wurtzite AlN (space group P63mc), B on Al's site next to Mg on Al's site, charge +1, spin 1, about Cs symmetry, nucleus: Al with 4 N at 1.86 to 1.90 Å, 1.9 Å from the atom with the most spin, mean of 2 alike / PBEsol on HSE06 geometries (remark: the isotropic part lacks core polarization) / ²⁷Al Fermi contact coupling A<sub>iso</sub>: -11.9 MHz / ²⁷Al anisotropic hyperfine constant b (A∥ = a + 2b): 0.63 MHz
alpha-alumina, complex of a Ga atom occupying an Al lattice site and a N atom occupying an O lattice site, charge +2, spin 1/2, about C1 symmetry, nucleus: Al with 5 O at 1.84 to 1.98 Å and 1 N at 1.96 Å, 1.96 Å from the atom with the most spin / HSE06 (remark: the isotropic part lacks core polarization) / ²⁷Al Fermi contact coupling A<sub>iso</sub>: -19.8 MHz / ²⁷Al anisotropic hyperfine constant b (A∥ = a + 2b): 0.53 MHz